Simulation summary

| formula | case | theory | result |
|---|---|---|---|
| gaseous In(OH)(Me-amd)2 | name: bis(N,N'-dimethylacetamidinato)(hydroxo)indium | ωB97M-V without VV10//ωB97X-D3(BJ) | permanent dipole moment 4.18 D |
| gaseous Ti(C8H14NO2)2(OtBu)2 (C8H14NO2 has SMILES CC1(C)COC(C(C)(C)[O-])=N1) | from the crystal with space group P21/c, 4 formula units per primitive cell, hypothetical packing copied from the Zr analogue, an ordered model of a disordered crystal | rev-vdW-DF2 | permanent dipole moment 4.10 D; mean Ti-O bond length 1.890 Å; mean Ti-N bond length 2.335 Å |